Task: estimate the Meep, on r2SCAN result for Ag3Sn (I4/mmm).
Answer: wire grid's extinction ratio at 193 nm 9.3 dB and wire grid's transmittance at 193 nm 22 %